Calculated properties

Crystal & Space group & System & Method & Result \\
\hline
ReMo2S3Se3 & Cm, No. 8 & free-standing 2D crystal, thickness of 2 layers & rev-vdW-DF2 & DOS within ~0.2 eV of EF 0.624 states/eV per atom \\
WGeSi & Cmmm, No. 65 & (010) slab, film thickness 8.1 Å & r²SCAN & DOS within ~0.2 eV of EF 0.406 states/eV per atom \\
TiMoC2 & P-6m2, No. 187 & - & r²SCAN & DOS within ~0.2 eV of EF 0.386 states/eV per atom; mean carrier speed at the Fermi energy 5.979 10⁵ m/s \\
NbSiC2 & P6_3mc, No. 186 & - & r²SCAN & DOS within ~0.2 eV of EF 0.415 states/eV per atom \\